| crystal | system | method | remark | activation barrier (from the adsorbed state) [eV] | transition-state energy (relative to the separated reactants) [eV] | reverse barrier (from the adsorbed products) [eV] | overall barrier (largest rise from any state to a later one, desorption included) [eV] |
|---|---|---|---|---|---|---|---|
| hydroxylated α-cristobalite SiO2(101) (single silanols, 4.9 OH/nm²) | reaction O-H* + SiHMe3 → O-SiMe3* + H2 (first ligand exchange), A_cell = 1.63 nm² | r2SCAN+rVV10 | this method missed its lab check on barriers | 1.60 | 1.17 | 2.61 | 1.60 |